- BaAgNiAl5 (space group C2): PBEsol+DMFT largest lasting moment of a d shell in the paramagnet 0.000 μB, largest instantaneous moment of a d shell 0.941 μB, mass enhancement of the quasiparticles 1.034
- rhombohedral In₂PbFeCl₆ (indium lead iron chloride) (space group R-3), -2.4% uniaxial strain along [11-20]: PBEsol+DMFT largest lasting moment of a d shell in the paramagnet 3.833 μB, largest instantaneous moment of a d shell 3.856 μB
- orthorhombic intermetallic VAl₂Fe (space group Cmme): PBEsol+DMFT largest lasting moment of a d shell in the paramagnet 0.474 μB, largest instantaneous moment of a d shell 1.918 μB, mass enhancement of the quasiparticles 1.468
- tetragonal intermetallic TaPt₂Ni (space group I4/mmm): PBEsol+DMFT largest lasting moment of a d shell in the paramagnet 0.080 μB, largest instantaneous moment of a d shell 1.017 μB, mass enhancement of the quasiparticles 1.212
- orthorhombic intermetallic Mn₄Fe₂GaSn (space group Pmmm): PBEsol+DMFT largest lasting moment of a d shell in the paramagnet 2.562 μB, largest instantaneous moment of a d shell 2.987 μB
- orthorhombic intermetallic FeRhPt₄ (space group Amm2), on the lattice of FeRhNi4: PBEsol+DMFT largest lasting moment of a d shell in the paramagnet 1.951 μB, largest instantaneous moment of a d shell 2.417 μB
- orthorhombic MnGa₂PO₈ (space group Cmmm): PBEsol+DMFT largest lasting moment of a d shell in the paramagnet 2.534 μB, largest instantaneous moment of a d shell 2.883 μB
- trigonal Ta₃WTi₂C₆ (tantalum tungsten titanium carbide) (space group P-3m1): PBEsol+DMFT largest lasting moment of a d shell in the paramagnet 0.052 μB, largest instantaneous moment of a d shell 1.507 μB, mass enhancement of the quasiparticles 1.029
- trigonal Ru₂IrO₆ (ruthenium iridium oxide) (space group P-3m1), +1.6% biaxial strain in the (0001) plane, other dimensions held: PBEsol+DMFT largest lasting moment of a d shell in the paramagnet 0.110 μB, largest instantaneous moment of a d shell 1.282 μB, mass enhancement of the quasiparticles 1.097
- hexagonal Mn (space group P6₃/mmc), at 10 GPa, started as P63/mmc: PBEsol+DMFT largest lasting moment of a d shell in the paramagnet 0.381 μB, largest instantaneous moment of a d shell 2.025 μB, mass enhancement of the quasiparticles 1.516
- tetragonal intermetallic WFe₃Ni₄ (space group I4/mmm), at 4 GPa: PBEsol+DMFT largest lasting moment of a d shell in the paramagnet 2.010 μB, largest instantaneous moment of a d shell 2.462 μB
- CuAl2-type Cr₂B: PBEsol+DMFT largest lasting moment of a d shell in the paramagnet 0.212 μB, largest instantaneous moment of a d shell 1.905 μB, mass enhancement of the quasiparticles 1.243